Compound & Space group & Method & Result & measured \\
\hline
Y2Hf2CuTe2 & I4/mmm & r²SCAN & mean atomic volume 23.6 Å³/atom & - \\
monoclinic Sc$_2$Te$_3$ & #10 & r²SCAN+rVV10 & density 5.27 g/cm³; energy above the convex hull of competing phases 36 meV atom⁻¹; cohesion energy 4.59 eV/atom; density of states at the Fermi level 0.02 per eV per atom & Sc2Te3 (phase not stated): density 5.29 g/cm³, cohesive energy 4.38 eV per atom (heats of formation) \\